First-principles data

Ga2 Ir1 Pd1 Sr1 (P4/nmm, #129), (100) facet, film 8.7 angstroms in thickness
functional: r2SCAN
remark: doubtful
electronic density of states near the Fermi level (within about 0.2 eV): 0.427 states/eV per atom

Cu2 Mg4 Ni1 (R$\bar{3}$m, #166), (0001) facet, film 21.0 angstroms in thickness
functional: OFR2
electronic density of states near the Fermi level (within about 0.2 eV): 0.440 states/eV per atom

Hf2 S3, film with its surfaces parallel to the (010) planes, thickness ≈ 11 Å, Te substituted for the outermost S
functional: vdW-DF3-opt2
electronic density of states near the Fermi level (within about 0.2 eV): 0.381 states/eV per atom

Ca1 Pd4 Sn2 (I4/mcm, #140), (101) facet, film 11.6 angstroms in thickness
functional: HSE06
electronic density of states near the Fermi level (within about 0.2 eV): 0.333 states/eV per atom

Si6 Ta1 V1 W1 (Fmm2, #42)
functional: PBEsol
electronic density of states near the Fermi level (within about 0.2 eV): 0.304 states/eV per atom
polycrystalline shear modulus in the Voigt-Reuss-Hill approximation: 163.0 GPa
isotropic Young's modulus in the Voigt–Reuss–Hill (VRH) scheme: 385.4 GPa
polycrystalline Poisson's ratio ν (Hill average): 0.182
longitudinal wave velocity of the polycrystalline aggregate: 7.239 km s⁻¹
polycrystalline shear wave velocity: 4.513 km s⁻¹

Ir1 La2 Pd1 (P4/mmm, #123), (110) facet, film 10.1 angstroms in thickness
functional: BLYP
electronic density of states near the Fermi level (within about 0.2 eV): 0.635 states/eV per atom

Au1 Ge1 Zr4 (P4/mcc, #124), (101) facet, film 6.3 angstroms in thickness
functional: r2SCAN
electronic density of states near the Fermi level (within about 0.2 eV): 1.180 states/eV per atom

Ga4 Sr3 (Immm, #71), (010) facet, film 11.8 angstroms in thickness
functional: r2SCAN
electronic density of states near the Fermi level (within about 0.2 eV): 0.682 states/eV per atom